| formula | symmetry | case | method | result |
|---|---|---|---|---|
| SrAu$_{3}$(11$\bar{2}$0) surface | R$\bar{3}$m | thickness t = 7.0 Å | r²SCAN | near-Fermi-level density of states (DOS, window half-width ≈ 0.2 eV) 0.217 states/eV per atom |
| Ca2Cu3Ge | P63/mmc | neutral Ca vacancy, 36-atom cell | r²SCAN | near-Fermi-level density of states (DOS, window half-width ≈ 0.4 eV) 0.362 states/eV per atom |